Simulation summary

Ta$_{4}$WN$_{5}$ (No. 187), -2% strain applied along the [0001] axis by DFT-r2SCAN → lattice parameter a 2.945 Å, lattice constant c 14.09 Å, density 15.34 g/cm³, average nearest-neighbor distance 2.203 Å, shortest bond length from N to its first coordination sphere 2.183 Å, distance from N to its farthest first-shell neighbor 2.218 Å
roquesite (CuInS$_{2}$), -2% biaxial strain parallel to (001) by DFT-PBE → lattice parameter a 5.468 Å, lattice constant c 11.53 Å, density 4.673 g/cm³, average nearest-neighbor distance 2.369 Å, shortest bond length from Cu to its first coordination sphere 2.324 Å, distance from Cu to its farthest first-shell neighbor 2.324 Å; vs experimental value: unstrained CuInS2 (chalcopyrite, I-42d): a = 5.528, c = 11.08 Å (298 K), density = 4.75 g/cm³
ordered Hg$_{0.5}$Zn$_{0.5}$SnO$_{3}$ (No. 146) by DFT-PBE → lattice parameter a 5.523 Å, lattice constant c 14.70 Å, density 7.687 g/cm³, average nearest-neighbor distance 2.098 Å, shortest bond length from O to its first coordination sphere 2.076 Å, distance from O to its farthest first-shell neighbor 2.357 Å
IrPt$_{3}$GeSi$_{3}$ (No. 146), P = 4.5 GPa by DFT-PBEsol → lattice parameter a 6.815 Å, lattice constant c 8.511 Å, density 13.60 g/cm³, average nearest-neighbor distance 2.439 Å, mean bond length between the Pt site and its 13 nearest neighbours 2.818 Å